gaseous Ir(allyl) (name: (allyl)iridium) was studied in binary-encounter-Bethe (BEB) theory on Hartree-Fock orbitals with an ωB97M-V threshold (remark: not checked against measurements; Hartree-Fock's electronic state may differ from DFT's), where its peak total electron-impact ionization cross section equals 15.8 Å² and its electron energy at the peak of the ionization cross section equals 68 eV.
Within binary-encounter-Bethe (BEB) theory on Hartree-Fock orbitals with an ωB97M-V threshold, gaseous Si(NsBu2) (name: (di-sec-butylamido)silicon) (remark: not checked against measurements) is found to have a peak total electron-impact ionization cross section of 26.7 Å² and an electron energy at the peak of the ionization cross section of 71 eV.
Within binary-encounter-Bethe (BEB) theory on Hartree-Fock orbitals with an ωB97M-V threshold, gaseous Ga(OMe) (name: methoxogallium) (remark: not checked against measurements) is found to have a peak total electron-impact ionization cross section of 7.52 Å² and an electron energy at the peak of the ionization cross section of 79 eV.
Within binary-encounter-Bethe (BEB) theory on Hartree-Fock orbitals with an ωB97M-V threshold, gaseous GeCl2(py) (name: dichloro(pyridine)germanium) (remark: not checked against measurements) is found to have a peak total electron-impact ionization cross section of 21.3 Å² and an electron energy at the peak of the ionization cross section of 70 eV.
gaseous GaMe3(SMe2) (name: (dimethyl sulfide)trimethylgallium) was studied in binary-encounter-Bethe (BEB) theory on Hartree-Fock orbitals with an ωB97M-V threshold (remark: not checked against measurements), where its peak total electron-impact ionization cross section equals 21.7 Å² and its electron energy at the peak of the ionization cross section equals 72 eV.
Within binary-encounter-Bethe (BEB) theory on Hartree-Fock orbitals with an ωB97M-V threshold, gaseous Ti(NHMe)4 (name: tetrakis(methylamido)titanium) (remark: not checked against measurements; Hartree-Fock's electronic state may differ from DFT's) is found to have a peak total electron-impact ionization cross section of 25.0 Å² and an electron energy at the peak of the ionization cross section of 76 eV.
gaseous HfCl3(OAc) (name: (acetato)trichlorohafnium) was studied in binary-encounter-Bethe (BEB) theory on Hartree-Fock orbitals with an ωB97M-V threshold (remark: not checked against measurements; Hartree-Fock's electronic state may differ from DFT's), where its peak total electron-impact ionization cross section equals 18.4 Å² and its electron energy at the peak of the ionization cross section equals 80 eV.
gaseous TiClI (name: chloroiodotitanium) was studied in binary-encounter-Bethe (BEB) theory on Hartree-Fock orbitals with an ωB97M-V threshold (remark: not checked against measurements; Hartree-Fock's electronic state may differ from DFT's; may be too high, from the shift of the highest orbital), where its peak total electron-impact ionization cross section equals 13.7 Å² and its electron energy at the peak of the ionization cross section equals 55 eV.
Within binary-encounter-Bethe (BEB) theory on Hartree-Fock orbitals with an ωB97M-V threshold, gaseous BaI (name: barium monoiodide) (remark: not checked against measurements; too low, as an outer core shell is left out) is found to have a peak total electron-impact ionization cross section of 13.1 Å² and an electron energy at the peak of the ionization cross section of 36 eV.
Within binary-encounter-Bethe (BEB) theory on Hartree-Fock orbitals with an ωB97M-V threshold, gaseous CoCl(CO)2 (name: dicarbonylchlorocobalt) (remark: not checked against measurements; Hartree-Fock's electronic state may differ from DFT's) is found to have a peak total electron-impact ionization cross section of 10.6 Å² and an electron energy at the peak of the ionization cross section of 92 eV.
Within binary-encounter-Bethe (BEB) theory on Hartree-Fock orbitals with an ωB97M-V threshold, gaseous Ni(CO)2(OH2) (name: aquadicarbonylnickel) (remark: not checked against measurements; its ionization threshold is unsure; Hartree-Fock's electronic state may differ from DFT's) is found to have a peak total electron-impact ionization cross section of 11.0 Å² and an electron energy at the peak of the ionization cross section of 108 eV.
gaseous AsH2(CF3) (name: (trifluoromethyl)arsine) was studied in binary-encounter-Bethe (BEB) theory on Hartree-Fock orbitals with an ωB97M-V threshold (remark: not checked against measurements), where its peak total electron-impact ionization cross section equals 8.07 Å² and its electron energy at the peak of the ionization cross section equals 93 eV.